Calculated properties

* junction between InxGa1−xAs (x = 0.5625) and Al0.625Ga0.375As0.625Sb0.375, strained to In0.375Al0.625As (001): HSE06 + SOC electron barrier from the first layer into the second 0.951 eV, hole barrier from the first layer into the second 0.0249 eV, theoretical first layer's gap 0.625 eV, theoretical second layer's gap 1.60 eV
* junction between β-(AlxGa1−x)2O3 (x = 0.25) and β-(AlxGa1−x)2O3 (x = 0.75), strained to β-AlGaO3 (−201): a dielectric-dependent hybrid + SOC electron barrier from the first layer into the second 0.922 eV, theoretical first layer's gap 5.65 eV, theoretical second layer's gap 6.93 eV
* junction between InxGa1−xAs (x = 0.375) and In0.3125Al0.375Ga0.3125As, strained to In0.375Ga0.625As (001): HSE06 + SOC electron barrier from the first layer into the second 0.388 eV, hole barrier from the first layer into the second 0.201 eV, theoretical first layer's gap 0.743 eV, theoretical second layer's gap 1.33 eV
* junction between InAs and AlAs1−xSbx (x = 0.875), strained to In0.75Al0.25As (001): HSE06 + SOC electron barrier from the first layer into the second 1.21 eV, hole barrier from the first layer into the second -0.192 eV, theoretical first layer's gap 0.316 eV, theoretical second layer's gap 1.33 eV
* junction between In0.3125Ga0.6875As0.75Sb0.25 and In0.125Al0.6875Ga0.1875As0.6875Sb0.3125, strained to InP (001): HSE06 + SOC electron barrier from the first layer into the second 0.790 eV, hole barrier from the first layer into the second 0.293 eV, theoretical second layer's gap 1.58 eV
* junction between GaAs and GaAs1−xSbx (x = 0.25), strained to GaAs0.75Sb0.25 (001): HSE06 + SOC electron barrier from the first layer into the second 0.0294 eV, hole barrier from the first layer into the second -0.178 eV, theoretical first layer's gap 1.01 eV, theoretical second layer's gap 0.863 eV
* junction between CaSnO3 and AgNbO3, strained to LaAl0.5Sc0.5O3 (001): a dielectric-dependent hybrid + SOC (remark: this method failed a lab check: barrier for electrons) electron barrier from the first layer into the second -1.30 eV
* In0.5Ga0.5As0.9375P0.0625/Al0.4375Ga0.5625As on GaAs(001): HSE06 + SOC electron barrier from the first layer into the second 0.695 eV, hole barrier from the first layer into the second 0.387 eV, theoretical first layer's gap 0.833 eV, theoretical second layer's gap 1.92 eV
* In0.375Ga0.625As0.75P0.25/AlAs0.75P0.25 on GaAs(001): HSE06 + SOC electron barrier from the first layer into the second 0.191 eV, hole barrier from the first layer into the second 0.652 eV, theoretical first layer's gap 1.10 eV, theoretical second layer's gap 1.94 eV
* In0.5Al0.3125Ga0.1875As/GaAs0.3125Sb0.6875 on InP(001): HSE06 + SOC electron barrier from the first layer into the second 0.304 eV, hole barrier from the first layer into the second -0.766 eV, theoretical first layer's gap 1.11 eV, theoretical second layer's gap 0.652 eV
* junction between PbTiO3 and SrSnO3, strained to Ba0.5Pb0.5TiO3 (001): a dielectric-dependent hybrid + SOC (remark: this method failed a lab check: barrier for electrons) electron barrier from the first layer into the second 0.246 eV
* junction between In0.125Ga0.875As0.625Sb0.375 and Al0.5625Ga0.4375As0.375Sb0.625, strained to InP (001): HSE06 + SOC electron barrier from the first layer into the second 0.693 eV, hole barrier from the first layer into the second 0.0799 eV, theoretical first layer's gap 0.596 eV, theoretical second layer's gap 1.37 eV
* junction between AgNbO3 and NaSbO3, strained to LSAT (001): a dielectric-dependent hybrid + SOC (remark: this method failed a lab check: barrier for electrons) electron barrier from the first layer into the second -0.258 eV
* β-Al0.25Ga1.75O3/β-Al1.25In0.5Ga0.25O3 on β-Al0.25Ga1.75O3(001): a dielectric-dependent hybrid + SOC electron barrier from the first layer into the second 0.213 eV, theoretical first layer's gap 5.30 eV, theoretical second layer's gap 5.60 eV
* junction between In0.3125Ga0.6875As0.1875Sb0.8125 and In0.3125Al0.6875As0.625Sb0.375, strained to GaSb (001): HSE06 + SOC electron barrier from the first layer into the second 0.388 eV, hole barrier from the first layer into the second 0.502 eV, theoretical first layer's gap 0.292 eV, theoretical second layer's gap 1.18 eV
* CdTe/Zn0.375Mg0.625Te on CdTe(110): HSE06 + SOC electron barrier from the first layer into the second 0.538 eV, hole barrier from the first layer into the second 0.308 eV, theoretical first layer's gap 1.27 eV, theoretical second layer's gap 2.11 eV
* junction between Si1−xGex (x = 0.15625) and Si1−xSnx (x = 0.125), strained to Si0.75Ge0.25 (001): HSE06 + SOC electron barrier from the first layer into the second -0.00275 eV, hole barrier from the first layer into the second -0.286 eV, theoretical first layer's gap 1.01 eV, theoretical second layer's gap 0.721 eV
* In0.8125Ga0.1875As/InAs0.5P0.5 on In0.75Al0.25As(001): HSE06 + SOC electron barrier from the first layer into the second 0.198 eV, hole barrier from the first layer into the second 0.211 eV, theoretical first layer's gap 0.406 eV, theoretical second layer's gap 0.815 eV
* junction between InAs1−xSbx (x = 0.125) and In0.125Al0.875As0.5Sb0.5, strained to InAs (001): HSE06 + SOC electron barrier from the first layer into the second 1.16 eV, hole barrier from the first layer into the second 0.134 eV, theoretical first layer's gap 0.136 eV, theoretical second layer's gap 1.43 eV
* In0.875Ga0.125As/In0.75Al0.25P on In0.75Al0.25As(001): HSE06 + SOC electron barrier from the first layer into the second 0.781 eV, hole barrier from the first layer into the second 0.419 eV, theoretical first layer's gap 0.353 eV, theoretical second layer's gap 1.55 eV
* In0.625Al0.1875Ga0.1875As/AlAs0.5625Sb0.4375 on InP(001): HSE06 + SOC electron barrier from the first layer into the second 0.704 eV, hole barrier from the first layer into the second -0.00749 eV, theoretical first layer's gap 0.856 eV, theoretical second layer's gap 1.55 eV
* In0.5625Ga0.4375As/In0.5Al0.25Ga0.25As on InP(001): HSE06 + SOC electron barrier from the first layer into the second 0.269 eV, hole barrier from the first layer into the second 0.143 eV, theoretical first layer's gap 0.601 eV, theoretical second layer's gap 1.01 eV
* junction between Ge and Si0.25Ge0.71875Sn0.03125, strained to Ge (110): HSE06 + SOC electron barrier from the first layer into the second 0.0153 eV, hole barrier from the first layer into the second 0.131 eV, theoretical first layer's gap 0.716 eV, theoretical second layer's gap 0.862 eV
* junction between InxGa1−xAs (x = 0.1875) and In0.25Al0.4375Ga0.3125As0.875P0.125, strained to GaAs (001): HSE06 + SOC electron barrier from the first layer into the second 0.412 eV, hole barrier from the first layer into the second 0.281 eV, theoretical first layer's gap 1.03 eV, theoretical second layer's gap 1.73 eV